Calculated properties

Within r2SCAN with HSE06 band edges, an interstitial chromium atom in GeSi3 (P-4m2) (ordered alloy, under the most favorable growth conditions for the defect, Δμ_Cr = -0.79 eV relative to the elemental phase) (remark: a lower state may be missing; not checked against measurements) is found to have a formation energy E_f of the defect with charge +2 for a Fermi level at the top of the valence band of 2.19 eV, a formation energy E_f of the defect with charge +1 for a Fermi level at the top of the valence band of 2.00 eV, a formation energy E_f of the defect with charge 0 for a Fermi level at the top of the valence band of 2.90 eV and a formation energy with the Fermi level at midgap of 2.46 eV.
Within r2SCAN, the recoil ejection of F from the surface of α-cristobalite SiO2(101) at a coverage of 4.9 F/nm² (kick 25° from the outward normal at a random open azimuth to the F atom, which has 1 F-Si bond to the surface and is outermost, 1.63 nm² cell at 0 K) is found to have a length of the F-Si bond anchoring it to the surface prior to recoil of 1.57 Å, a QTAIM charge of the kicked F atom prior to the kick of -0.83 e and a mean Bader charge on the bonded Si neighbors before the kick of 3.24 e.
Within r2SCAN, a Ga atom (neighbours O at 1.82, 1.84 and 1.94 Å; H at 1.56 Å; nearest metal In at 3.05 Å; 1.56 Å from the defect) at interstitial H (charge -1; as H on metal; nearest metals Ga at 1.6 Å, Ga at 2.1 Å, Ga at 3.1 Å, In at 3.2 Å and In at 3.2 Å) in a-In–Ga–Zn–O with cation ratio In:Ga:Zn = 3:1:1 (remark: not checked against measurements; a learned potential made the glass; usually not the lowest form at this charge; without the cell's charged background, about 0.2 eV higher per unit of positive charge; with the core hole its sign may differ) is found to have an initial-state ΔBE(Ga 1s) vs. the Ga mean in the defect-free film of -0.51 eV and an initial-state Ga 1s core-level shift (CLS) from the same atom's binding energy in the pristine structure of -0.76 eV.
Within ωB97X-D3(BJ), the gas-phase formation of ScHBr2 and SiH3SiH2Br from ScBr3 and Si2H6 via ligand exchange is found to have a Sc-H distance (new bond, first product) of 1.78 Å, a Sc–H Mayer bond order in the first product (new bond) of 0.97, a Hirshfeld charge of Sc in the first product of 0.65 e, a Si-Br bond length in the second product (bond formed by the reaction) of 2.23 Å, a MBO of the newly formed Si–Br bond in product 2 of 1.11 and a Hirshfeld (stockholder) charge on the reaction-centre Si of the second product of 0.22 e.
A surface Ru atom (bonded to 6 Al and 4 Ru, and to S of the adsorbate; 0.1 Å above the adsorbate-free surface's top heavy atom; one of 2 alike) beside intact adsorbed MeSH on bare RuAl(110) (coverage 1.00 per nm²) was studied in PBEsol ΔSCF on r2SCAN+rVV10 geometries (remark: its lab check passed, but had no case like this; its calibration, in a metal, may not carry over; at best metastable, as a reacted form is lower), where its Ru 3d5/2 binding energy (referenced to the Fermi level, calibrated to one measured line) equals 278.88 eV.
Within rev-vdW-DF2, NH3 adsorbed on Ru(0001) precovered with 2.5 acac per nm² (1.59 nm² cell, acac: acetylacetonate) (remark: this method missed its lab check on clean surfaces) is found to have a ΔE_ads (negative for stable adsorption) of -1.56 eV.
the reaction MoF2* + H* → MoF* + HF* on Si-terminated Mo3Si(110) was studied in harmonic transition-state theory on r2SCAN+rVV10//rev-vdW-DF2 (remark: the same calculation in rev-vdW-DF2 missed its lab check on barriers; the saddle is only one stage's, and another may be higher; DFT didn't follow the whole path), where its log10 of the site-normalized forward rate constant in s⁻¹ at unit coverages, 200 °C equals -0.3, its log10 of the site-normalized forward rate constant in s⁻¹ at unit coverages, 300 °C equals 2.1, its log10 of the site-normalized forward rate constant in s⁻¹ at unit coverages, 400 °C equals 3.8 and its base-10 logarithm of the per-site reverse rate constant in s⁻¹ at 300 °C and unit coverages equals 6.0.
Within collision-limit rate theory on ωB97M-V//ωB97X-D3(BJ), the gas-phase ligand exchange Nb(CH3)3Cl2 + BH3 → NbH(CH3)3Cl + BH2Cl (remark: not checked against measurements; no saddle was found, and the real rate may be far lower; the pair may be trapped as a complex) is found to have a log10 of an upper limit on the rate constant (cm³ molecule⁻¹ s⁻¹) at 100 °C in the high-pressure limit of -16.9, a log10 of an upper limit on the rate constant (cm³ molecule⁻¹ s⁻¹) at 200 °C in the high-pressure limit of -14.9, a log10 of an upper limit on the rate constant (cm³ molecule⁻¹ s⁻¹) at 300 °C in the high-pressure limit of -13.6 and a log10 of an upper limit on the rate constant (cm³ molecule⁻¹ s⁻¹) at 400 °C in the high-pressure limit of -12.6.